First-principles data

crystal	space group	method	result
Zn4B2S6O25	P-3	r2SCAN	pressure coefficient of the band gap dE_g/dP 63.6 meV/GPa; calculated hydrostatic deformation potential of the gap (dE_g/dlnV) -4.22 eV; calculated hydrostatic deformation potential of the lowest direct gap (dE/d ln V) -4.22 eV; bulk modulus B 66.3 GPa
Cu2MgAlS4	I-42m	r2SCAN	unscreened intraband plasma energy 1.81 eV; minimum Drude plasma frequency over polarization directions 1.07 eV; first (lowest) plasmon energy 1.34 eV; transparency window width above the plasmon energy 0.43 eV; solar absorptivity of the opaque material 77 %; visible light transmittance of a 10 nm film 93 %
Mn3Ni5	Cmmm	r2SCAN	average Bader charge of Mn 0.56 e; average Bader charge of Ni -0.34 e
SrAg2Sn2	I4/mmm	r2SCAN	plasma energy 5.43 eV; √⟨v_F²⟩ 9.56 ×10⁵ m/s; electrical resistivity times electron MFP 16.1 ×10⁻¹⁶ Ω m²; ωp,min 4.88 eV; maximum plasma energy ħω_p 6.40 eV; best-axis ρλ 12.2 ×10⁻¹⁶ Ω m²
Zr2Rh	Pnma	r2SCAN	plasma energy 3.18 eV; √⟨v_F²⟩ 3.20 ×10⁵ m/s; electrical resistivity times electron MFP 17.0 ×10⁻¹⁶ Ω m²; ωp,min 2.47 eV; maximum plasma energy ħω_p 3.71 eV; best-axis ρλ 13.2 ×10⁻¹⁶ Ω m²
HfIrCu4	F-43m	r2SCAN	average Bader charge of Hf 1.78 e; average Bader charge of Ir -1.14 e; average Bader charge of Cu -0.16 e
La3Ni2Zn7	R-3m	r2SCAN	real dielectric function ε1(633 nm) -6.2; imaginary part of the dielectric constant at a wavelength of 633 nm 26
La2Ge2Bi	Cmmm	r2SCAN+rVV10	modulus of the germanium nuclear quadrupole coupling e²Qq/h 58.9 MHz; position of the highest-frequency peak in the germanium NQR spectrum 9.75 MHz; Bi-site Vzz 96.4 ×10²¹ V/m²; (Vxx − Vyy)/Vzz at the Bi site 0.02; modulus of the bismuth nuclear quadrupole coupling e²Qq/h 983 MHz; position of the highest-frequency peak in the bismuth NQR spectrum 164 MHz
V12MoGe3	Pmmm	r2SCAN	distance between nearest vanadium atoms 2.32 Å; nearest-neighbour bond length d(V–Ge) 2.64 Å; nearest-neighbour bond length d(V–Mo) 2.64 Å
Ca2AgP	P21/m	r2SCAN	n(Ag 4d) per atom summed over filled states 9.9; DOS-weighted average of E − E_VBM over occupied Ag 4d states -5.12 eV; n(P 3p) per atom summed over filled states 4.8; DOS-weighted average of E − E_VBM over occupied P 3p states -2.44 eV
Rb3V2Cl9	P63/mmc	r2SCAN+U+rVV10	formation energy -1.89 eV/atom
MnNiCu2	P4/mmm	r2SCAN	distance between nearest copper atoms 2.53 Å; nearest-neighbour bond length d(Mn–Ni) 2.53 Å